Calculated properties

Calculations on LaPtAlO6 (No. 149) with MACE-MPA-0 (machine-learned potential) yield a lowest optical phonon at the zone centre (negative if imaginary) of 101.2 cm⁻¹.
With PBEsol, we obtain for PbAg2SnS4 (No. 23) (optimized from form 1 of I222) a formation energy of -0.29 eV per atom.
Calculations on ZrMn6GaSi5 (No. 187) with SevenNet-l3i5 (machine-learned potential) yield a volume of 12.8 Å³ per atom.
With SevenNet-0 (machine-learned potential), we obtain for Ca2MoO5 (No. 5) (-2.25% equibiaxial strain in (001)) a volume of 15.1 Å³ per atom.
With r2SCAN, we obtain for Ga4B3N6P (No. 160) a calculated band gap of 1.22 eV.
With MACE-MPA-0 (machine-learned potential), we obtain for ScTaCoSi2 (No. 12) (+2% equibiaxial strain in (010)) a volume of 15.1 Å³ per atom.
With r2SCAN, we obtain for LuSiNO2 (No. 74) a density of 8.837 g/cm³, a mean distance to the nearest neighbour of 1.907 Å, a lattice constant a of 5.045 Å, a lattice constant b of 7.198 Å, a lattice constant c of 5.155 Å and a mean distance from the Si site to its 6 nearest neighbours of 1.829 Å.
With Stillinger-Weber (force field), we obtain for CdZn4SeTe4 (No. 44) a volume of 28.2 Å³ per atom.